According to optB88-vdW//rev-vdW-DF2, CH3C(CH)C(CH2)CH2_ads on ruthenium (10-15) (remark: the same calculation in rev-vdW-DF2 missed its lab check) has a formation energy (against CH4(g) and H2(g)) of 3.69 eV. At the r2SCAN+rVV10//rev-vdW-DF2 level, adsorbed HCO on Si-terminated TaSi2(10-12) (remark: the same calculation in rev-vdW-DF2 missed its lab check) shows a formation energy (against CH4(g), H2O(g) and H2(g)) of 1.29 eV. According to HSE06 (relaxed in HSE06), interstitial Cl in amorphous InGaZnO4 of low density (5.53 g/cm³) (at a site where it rests at charge -1 as a chloride ion, with Cl bonded to Zn at 2.32 Å, Fermi level at the conduction band minimum, against ½Cl2) (remark: a learned potential made the glass; not checked against measurements; one site in one model) has a formation energy (charge -1) of -1.21 eV. According to rev-vdW-DF2, atomic nitrogen adsorbed on molybdenum (110) with oxygen preadsorbed at 10.7 atoms/nm² (surface cell area 1.12 nm²) (remark: this method missed its lab check on clean surfaces; the layer rearranges into a higher form than its reference, and a lower one may exist; the layer has a lower arrangement that the search missed) has a formation energy (against NH3(g) and H2(g)) of -0.76 eV and a change in adsorption energy from the clean surface (positive if weaker) of 0.19 eV. According to r2SCAN+rVV10//rev-vdW-DF2, adsorbed CCHCHCHCHC on Si-terminated Mo3Si(110) (remark: the same calculation in rev-vdW-DF2 missed its lab check) has a formation energy (against CH4(g) and H2(g)) of 7.93 eV. At the optB88-vdW//rev-vdW-DF2 level, adsorbed C atom on Ir(111) (remark: the same calculation in rev-vdW-DF2 missed its lab check) shows a formation energy (against CH4(g) and H2(g)) of 1.46 eV. At the HSE06 (relaxed in HSE06) level, an O-O dimer formed by self-trapped holes (peroxide, defect charge +2) in an amorphous oxide with cation ratio In:Ga:Zn = 10:1:1 (on atoms at most a few Å from an O site at the VB maximum, starting bond distances to Zn/In/In = 1.87/2.05/2.32 Å, EC − EF = 0, ref. perfect film) (remark: a learned potential made the glass; not checked against measurements, and a related check on crystals missed; one site in one model) shows a formation energy (charge +2) of 2.27 eV. According to rev-vdW-DF2, surface-bound Al(CH3CH(CH2)CH3)I on the (110) facet of Al3Ti terminated by aluminum atoms (remark: this method missed its lab check; some starts fell apart, so it may be short-lived) has a formation energy (against Al(s), CH4(g), HI(g) and H2(g)) of 0.07 eV. According to r²SCAN, N on O's site in amorphous Ga-Zn oxide (Ga:Zn = 1:1) (at an O site originally bonded to Ga at 1.80 Å, Ga at 1.83 Å, Zn at 1.95 Å, Fermi level at the conduction band minimum, against ½N2 and ½O2) (remark: a learned potential made the glass; not checked against measurements, and a related check on crystals missed; one site in one model) has a formation energy (charge +1) of 5.72 eV and a formation energy (charge -1) of 4.05 eV. At the RPBE level, a rhodium adatom on the (110) face of fcc rhodium (without surface reconstruction) (remark: not checked against measurements) shows a formation energy (against the bulk) of 0.48 eV. At the DD-PBE0 level, N on O's site in amorphous In-Ga oxide (In:Ga = 2:1) (at an O site originally bonded to Ga at 1.86 Å, Ga at 1.94 Å, In at 2.26 Å, Fermi level at the conduction band minimum, against ½N2 and ½O2) (remark: a learned potential made the glass; not checked against measurements, and a related check on crystals missed; one site in one model) shows a formation energy (charge +1) of 5.21 eV and a formation energy (charge -1) of 3.53 eV. At the DD-PBE0 level, self-trapped holes (a peroxide at charge +2) in amorphous In-Ga oxide (In:Ga = 1:5) (on atoms within a few Å of an O site at the top of the valence band, originally bonded to Ga at 1.77 Å, Ga at 1.79 Å, Fermi level at the conduction band minimum, against the perfect film) (remark: a learned potential made the glass; not checked against measurements, and a related check on crystals missed; one site in one model) shows a formation energy (charge +2) of 5.41 eV.